According to r2SCAN meta-GGA, Ca3Mg4In4 in No. 71 has a density ρ of 3.79 g cm⁻³, an energy above the convex hull of competing phases of 17 meV per atom, a cohesive energy (E_coh) of 2.44 eV/atom and a density of states at the Fermi level of 0.49 per eV per atom.